When Sc<sub>2</sub>CuLiSe<sub>4</sub> [I-42m, no. 121] is calculated with HSE, the calculated smallest direct gap is 2.640 eV.
We ran PET-OMAD-S (machine-learned potential) on CdPb<sub>2</sub>S<sub>2</sub>Se [P-3m1, no. 164] and found that its lowest optical phonon at the zone centre (negative if imaginary) is 48.61 cm⁻¹.
We ran HSE on AgCuGeS<sub>2</sub>Te [Cm, no. 8] ((010) biaxial strain, ε<sub>∥</sub> = +3%, ε<sub>⊥</sub> = 0) and found that its calculated smallest direct gap is 1.061 eV.
We ran PET-OMAD-S (machine-learned potential) on Ti8Al2BiSb [P-1, no. 2] and found that its volume is 17.3 Å³ per atom.
When NbLuO<sub>4</sub> [Cmc2<sub>1</sub>, no. 36] is calculated with HSE, the lowest optical phonon at the zone centre (negative if imaginary) is 73.72 cm⁻¹.
When ScYC [P2/m, no. 10] (under uniaxial strain of +2.4% in the [010] direction, other dimensions fixed) is calculated with GGA-PBEsol, the lowest optical phonon at the zone centre (negative if imaginary) is 126.4 cm⁻¹.
We ran B3PW91 on GaAlSb2 [I-42d] (remark: doubtful: it includes the strain energy of another functional's geometry) and found that its energy relative to the P-4m2 structure is 2.30 meV/atom.
When RhPd5 [P4/mmm] (-3% biaxial strain in the (100) plane) is calculated with HSE, the volume is 14.4 Å³ per atom.
We ran DFT-LDA on GaCuMo<sub>2</sub> [Pmmm, no. 47] and found that its density of states within about 0.2 eV of the Fermi level is 0.553 states/eV per atom and its mean Fermi velocity is 5.266 10⁵ m/s.
We ran PET-OMat-S (machine-learned potential) on LiSr2LaSe4 [P2/m] and found that its bulk modulus is 41 GPa.
We ran GFN1-xTB (tight binding) on cubic BAs [F-43m] (+1.5% uniaxial strain along [001]) and found that its energy relative to the unstrained cell is 2.276 meV/atom and its uniaxial stress, positive in tension is 3.724 GPa.
When IrAuS<sub>2</sub> [R-3m, no. 166] is calculated with DFT-LDA, the formation energy is -0.38 eV per atom.